AlGa5Mg (P4/mmm) | DFT (r2SCAN) | mean Bader charge on magnesium atoms: 1.58 e | mean Bader charge on gallium atoms: -0.53 e | mean Bader charge on aluminum atoms: 1.08 e